DFT (PBEsol) predicts that hydrogen atoms inserted at random interstitial positions in CoSi₂ (space group Fm-3m, cubic) (12.1 per 100 lattice sites) (remark: not fully relaxed) has a minimum interatomic distance r_min for H-H pairs of 1.99 Å, a minimum interatomic distance r_min for H-Co pairs of 1.47 Å, a minimum interatomic distance r_min for H-Si pairs of 1.69 Å, a minimum interatomic distance r_min for Co-Co pairs of 3.55 Å, a minimum interatomic distance r_min for Co-Si pairs of 2.20 Å and a minimum interatomic distance r_min for Si-Si pairs of 2.50 Å. r²SCAN+rVV10 gives a surface Rh atom (bonded to H and 9 Rh, and to C of the adsorbate; 0.1 Å above the adsorbate-free surface's top heavy atom) beside reacted CH2 (split into CH (on Rh) and H (on Rh)) on bare Rh(111) (coverage 1.01 per nm²) (remark: other products may be lower) a d_Rh-H of 1.84 Å, a shortest Rh–Rh bond length of 2.66 Å, an upper end of the Rh–Rh bond-length range of 2.77 Å and a length of the Rh-C bond to the adsorbed species of 1.97 Å. transition-state theory on rev-vdW-DF2//r²SCAN+rVV10 predicts that the reaction [C4H9S]* + MoCl5 → Cl* + [C4H9S]MoCl4 at a full inhibitor layer of butanethiol (bound by BuSH + OH* → C4H9S* + H2O; 5.7 per nm²) on (0001) surface of wurtzite CoO bearing 5.7 bridging OH groups per square nanometre, representing cobalt native oxide (1.40 nm² cell, gas at 10 Pa) (remark: not checked against measurements; a higher saddle may lie on the way; from a constrained structure, not a true saddle; in the adsorbed product the ligand only bridges to the surface; its electronic state is in doubt; other bonds change too; this method nearly closes the oxide's gap; with estimated vibrations) has a log10 of the reverse rate constant in s⁻¹ at 400 °C of 10.1. PBE0-D3(BJ)/SMD//B3LYP-D4 gives Si-Si bond cleavage in Si(OH)₃-SiH₃ (a cluster model of silicon) by HF₂⁻ in aqueous solution (no further explicit waters, etchant at 1 mol/L, associative path) (remark: this method missed its lab check; with so few waters the separated reactants lie too high, so the etchant seems too reactive) a free energy of the pre-reaction complex with respect to the isolated reactants at 25 °C of -7.7 kJ mol⁻¹, a ΔG‡(TS1) vs. separated reactants (Si–F formation, 25 °C) of 32.7 kJ mol⁻¹, a free energy of the adduct intermediate relative to the isolated reactants at 25 °C of 16.8 kJ mol⁻¹, a TS2 free energy relative to the sum of the isolated reactants (Si-Si breaking, transfer of 2 H, T = 25 °C) of 43.0 kJ mol⁻¹ and a ΔG(separated reactants → product complex) at 25 °C of -85.7 kJ mol⁻¹. B2GP-PLYP-D3(BJ)//ωB97X-D3(BJ) gives the RuCl₃⁻ + H dissociation channel of electron attachment to an isolated RuHCl₃ molecule (remark: not checked against measurements; a ground state's spin is unsure) a thermodynamic energy threshold E_thr at 0 K of -1.24 eV. r²SCAN-D4//PBE0-D3(BJ) predicts that the gas-phase reaction Bi(NEt2)3 + H2O → Bi(NEt2)2(OH) + HNEt2 (remark: not checked against measurements) has a reaction enthalpy at 298 K of -35.6 kJ mol⁻¹. transition-state theory on r²SCAN+rVV10 predicts that the reaction AlMe2(OiPr) → AlMe(OiPr)* + Me* (AlMe2(OiPr) = isopropoxodimethylaluminium) at a full inhibitor layer of acetylacetone (enol) (bound by Hacac → C5H7O2* + ½ H2; 2.7 per nm²), less one molecule per cell, on clean Cu(111) (1.48 nm² cell, gas at 10 Pa) (remark: not checked against measurements; a lower path may exist; from a constrained structure, not a true saddle; the inhibitors move aside, over an unknown barrier; the product can fall back, so it assumes a further step that takes 1 s; with estimated vibrations) has a log10(net TOF / s⁻¹) at 150 °C, without competing reactions of -7.0, a log10(net TOF / s⁻¹) at 250 °C, without competing reactions of -5.7 and a log10(net TOF / s⁻¹) at 350 °C, without competing reactions of -4.9. ωB97M-V//ωB97X-D3(BJ) predicts that the RuCl₂⁻ + Br dissociation channel of electron attachment to an isolated RuCl₂Br molecule (remark: not checked against measurements) has a thermodynamic energy threshold E_thr at 0 K of -1.00 eV. B2GP-PLYP-D3(BJ)//ωB97X-D3(BJ) predicts that the gas-phase dissociative electron attachment e⁻ + ZrCl4(NCMe) → ZrCl3(NCMe) + Cl⁻ (NCMe: acetonitrile) (remark: not checked against measurements) has a thermodynamic energy threshold E_thr at 0 K of 1.23 eV. r2SCAN meta-GGA gives the 60 In atoms in amorphous In-Zn-O with In:Zn = 5:1 (defect-free, quenched sample 1) (remark: not checked against measurements; a learned potential made the glass) an rms deviation of per-atom initial-state In 1s shifts from their mean of 0.28 eV, an initial-state min(EB) − ⟨EB⟩ for In 1s of -0.63 eV and a maximum ΔEB(In 1s) (initial-state, relative to the atoms' mean) of 0.72 eV. rev-vdW-DF2//r²SCAN+rVV10 predicts that the etch reaction HfF4(s) + 2 CO(g) → HfF4(CO)2(g) of bulk crystalline HfF₄ (space group C2/c) (remark: only r2SCAN+rVV10 has a lab check's verdict) has an overall reaction energy, normalised to the number of atoms removed of 1.48 eV. r2SCAN meta-GGA gives oxygen hopping between interstitial positions in MnP-type NiSi (path: the lowest for long-range travel along one line) (remark: a rival form or path lies close; not checked against measurements) a lowest eigenvalue of the saddle-point elastic dipole tensor relative to the orientation-averaged ground state (positive for lattice expansion) of -7.6 eV, an intermediate principal value of the saddle-point elastic dipole tensor relative to the orientation-averaged ground state (positive = expansive) of -1.0 eV and a ΔP_max, largest principal elastic dipole of the transition state after subtracting the orientation-averaged ground-state dipole (positive for dilatation of the crystal) of 5.0 eV. DD-r²SCAN predicts that osmium on the silicon site in α-quartz SiO₂ (net spin 1 μB at charge +1 and 0 μB at charge 0) (remark: the spin is unsure) has a (+1/0) defect level above the top of the valence band of 4.59 eV and a (+1/0) defect level below the bottom of the conduction band of 5.99 eV. r²SCAN+rVV10 predicts that the reaction MoOF4 → MoOF3* + F* on amorphous-like RuO₂ layer on Ru(0001) with 3.8 surface OH per nm² (modelling Ru's native oxide) (1.57 nm² cell) (remark: this method missed its lab check on barriers; a structure isn't fully relaxed; one patch of a glass that a learned potential made) has a transition-state energy referenced to the reactants at infinite separation of -1.13 eV. DFT (PBEsol) predicts that perovskite SrTiO3 ((110) film at 0% biaxial strain, space group R3c, pseudocubic axes a ≤ b, single domain at 0 K and fixed strain) (remark: the same calculation in r2SCAN+rVV10 missed its lab check; functionals disagree on how polar it is; seems to include a switch that may be irreversible; the cell is polar, so this may be a frozen ferroelectric's response; its symmetry isn't settled; r2SCAN+rVV10 missed a lab check of how strain shifts anatase's soft mode; omits the quantum motion that keeps real SrTiO3 non-polar) has an induced polarization along the film normal at E = 1 MV/cm (softer bias polarity) of 44.64 μC cm⁻² and an energy-storage density W at 1 MV/cm normal to the film in the softer sense of 4.01 J/cm³. PBE0-D3(BJ) predicts that gaseous MoOBr3 has a permanent dipole moment of 0.83 D, an energy of the highest occupied molecular orbital of -7.02 eV, a theoretical H-L gap of 2.80 eV, a ZPE of 15.1 kJ mol⁻¹, a standard molar entropy S°_m(298 K) of 403 J/(mol K) and a calculated harmonic wavenumber of the strongest IR absorption band of 1072 cm-1. HSE06-D3//r²SCAN+rVV10 gives acetylacetone (enol) adsorbed on fluorinated bixbyite Y2O3(111), with 3.1 bridging F per nm² (coverage 0.52 per nm², intact) (remark: not checked against measurements; at best metastable, as a reacted form is lower in r2SCAN+rVV10) an electronic adsorption energy ΔE_ads, exothermic negative of -1.71 eV. r²SCAN-D4/SMD//B3LYP-D4 predicts that the aqueous cleavage of the Si-O bond of Si(OH)3-OH by HO2⁻ (keeping its O-O bond) (3 further explicit waters, etchant at 1 mol/L, associative path) (remark: this method missed its lab check) has a free energy of the pre-reaction complex with respect to the isolated reactants at 25 °C of -16.2 kJ mol⁻¹, a ΔG‡(TS1) vs. separated reactants (Si–O formation, 25 °C) of 24.3 kJ mol⁻¹, a free energy of the adduct intermediate relative to the isolated reactants at 25 °C of 7.8 kJ mol⁻¹, a G_rel of transition state 2 (H transfer and Si–O bond rupture, 25 °C, zero at the isolated reactants) of 39.4 kJ mol⁻¹ and a ΔG(separated reactants → product complex) at 25 °C of -4.8 kJ mol⁻¹. PBEsol on r²SCAN geometries gives interstitially incorporated Mo in amorphous GeSe₂ (mean over cells' lowest sites) (remark: not checked against measurements; a learned potential made the glass; the guest binds to a flaw of the glass in some cells) a (+1/0) defect level above the top of the valence band of 0.09 eV. r²SCAN+rVV10 predicts that a free-standing (01-11) film of 6 cation layers cut from hexagonal (P-3m1) La2O3 (indexed on a 3.9 × 3.9 × 6.1 Å cell, 2×1 cell, with 3 HCl taken up on each face per 55 Å² cell) (remark: not checked against measurements; sensitive to the arrangement of H) has a cation layer 1–2 spacing (numbering from the higher-E_vac side) of 3.017 Å, a cation layer 2–3 spacing (numbering from the higher-E_vac side) of 3.019 Å, a cation layer 3–4 spacing (numbering from the higher-E_vac side) of 2.954 Å, a cation layer 4–5 spacing (numbering from the higher-E_vac side) of 3.018 Å and a cation layer 5–6 spacing (numbering from the higher-E_vac side) of 3.020 Å. r²SCAN+rVV10//rev-vdW-DF2 predicts that the reaction CO2* → CO* + O* on Si-terminated TaSi2(10-12) (remark: not checked against measurements; the surface itself rearranges) has a reaction energy at infinite separation of the adsorbed species of -1.47 eV. r2SCAN meta-GGA gives Ta on Ga's site in ZnInGaO4 (space group R3m) (ordered model, charge +2) an on-site force constant of Ta along the softest direction of 31.7 eV/Å², a Ta self-force constant in the principal direction of intermediate stiffness of 45.5 eV/Å² and an on-site force constant of Ta along the stiffest direction of 45.5 eV/Å². PBEsol + Boltzmann transport gives hcp Ru(11-20) surface covered by a thin SiOCH layer quenched from the melt (layer of 58 atoms per nm², mean of 2 samples, 80 Å² surface cell) (remark: the same calculation in r2SCAN missed its lab check; a learned potential made the layer; some of the deposited atoms didn't stay) a diffusivity of surface scattering, 1 - p (0 if perfectly specular) of 0.797, a dρ/d(1/t) per surface in the thick-film limit, averaged over transport directions of 6.16 μΩ cm nm, a Δρ·d per surface, thick-film limit, I ∥ [0001] of 3.53 μΩ cm nm and a Δρ·d per surface, thick-film limit, I ∥ [1-100] of 8.80 μΩ cm nm. r²SCAN on HSE06 geometries predicts that a vacant germanium site complexed with a vacant silicon site in zinc-blende SiGe (an ordered alloy, charge -1, spin 1/2, about C1 symmetry, nucleus: Si with 3 Ge at 2.41 to 2.50 Å, 4.42 Å from the atom with the most spin) (remark: the ground state is unsure; sensitive to the k-mesh) has a spin-up minus spin-down electron count in the atom's Voronoi cell of 0.052 electrons. transition-state theory on rev-vdW-DF2//r²SCAN+rVV10 predicts that the reaction [C6H3N3]H* + RuO4 → [C6H3N3]ORuO2(OH)* at a full inhibitor layer of benzotriazole (bound by benzotriazole + NH2* → C6H4N3* + NH3; 3.4 per nm²) on a-Si₃N₄ slab terminated by NH₂ (4.3 nm⁻²) and NH (4.3 nm⁻²) (1.16 nm² cell, gas at 10 Pa) (remark: not checked against measurements; its edge-sharing tetrahedra may be unusually reactive; one patch of a glass that a learned potential made; the slab has a lower form; with estimated vibrations) has an Arrhenius activation energy of the surface reaction starting from the adsorbed state at 250 °C of 0.85 eV, a log10 of the first-order rate constant for reaction of the adsorbed species, in s⁻¹, at 250 °C of 3.6, a log10 of the reverse rate constant in s⁻¹ at 250 °C of -2.2 and a log10 of the reaction probability per impingement at T = 250 °C of -8.0. transition-state theory on r²SCAN+rVV10 predicts that the reaction Si-O + H2O → Si-OH + H-O of one molecule with one Si-O bond in fluorosilicate glass (SiOF) with 7% F (modelled as Si36F8O68) (at one 1.62 Å bond picked as typical, with the attacked Si bonded to 4 O, and the leaving O to 2 Si at an angle of 135° to the bond) (remark: not checked against measurements; the glass is a bond-switching model; may be several orders of magnitude too high; no tunnelling or back reaction) has a log₁₀ of the elementary-step rate constant in s⁻¹ once the molecule has reached the bond, at 25 °C of -16.2 and a log₁₀ of the pseudo-first-order rate constant per bond in s⁻¹, in equilibrium with gas at 1 bar and 25 °C of -16.3. r2SCAN meta-GGA gives interstitially incorporated Ge in amorphous InGaZnO₄ (charge +4, mean over cells' lowest sites) (remark: a learned potential made the glass) a Bader charge of Ge of 2.50 e and a total magnetisation of 0 Bohr magnetons. ωB97X-D3(BJ) gives gaseous TaClBr2⁺ (doublet, cation of: dibromochlorotantalum) a harmonic vibrational frequency of mode 1 of 6 (ascending order) of 26 cm-1, a harmonic vibrational frequency of mode 2 of 6 (ascending order) of 70 cm-1, a harmonic vibrational frequency of mode 3 of 6 (ascending order) of 91 cm-1, a harmonic vibrational frequency of mode 4 of 6 (ascending order) of 305 cm-1, a harmonic vibrational frequency of mode 5 of 6 (ascending order) of 351 cm-1 and a harmonic vibrational frequency of mode 6 of 6 (ascending order) of 475 cm-1. r2SCAN meta-GGA predicts that a Ga atom (bonded to 4 O; 3.67 Å from the defect) at interstitial H (charge -1; as a hydroxyl; nearest metals Ga at 2.4 Å, Zn at 2.6 Å, In at 3.0 Å, Ga at 3.1 Å and Zn at 3.3 Å) in non-crystalline In–Ga–Zn oxide with [In]:[Ga]:[Zn] = 1:3:2 (remark: such values missed their lab check; a learned potential made the glass; metals trap two of the electrons, and in HSE06 such forms are almost never as stable as charge +1; includes a lasting rearrangement of the glass) has a ⁷¹Ga quadrupolar coupling constant C_Q of -15.3 MHz and a ηQ of 0.86. ωB97M-V//ωB97X-D3(BJ) predicts that gaseous InMeI (name: iodo(methyl)indium) has a change in cation energy upon geometry optimization from the neutral structure of -0.99 eV and an anion energy change on optimisation from the neutral molecule's geometry of -0.53 eV. r2SCAN meta-GGA gives an In atom (bonded to 5 O; to 6 O without the defect; 2.62 Å from the defect) at an O vacancy holding one H (charge +1; as H on metal; the missing O was bonded to 3 In and 1 Zn; nearest metals Zn at 1.9 Å, In at 2.2 Å, In at 2.4 Å, In at 2.6 Å and In at 3.5 Å) in amorphous In-Ga-Zn oxide (In:Ga:Zn = 2:1:1) (remark: such values missed their lab check, which had only other elements; a learned potential made the glass) a quadrupole coupling constant C_Q of ¹¹⁵In of 265 MHz and a ηQ of 0.68. RPBE on rescaled PBEsol geometries gives Co (space group Fm-3m, cubic) (remark: not checked against measurements) a bulk ballistic conductance per unit area along [1-10] at 300 K of 1.59 ×10¹⁵ S/m².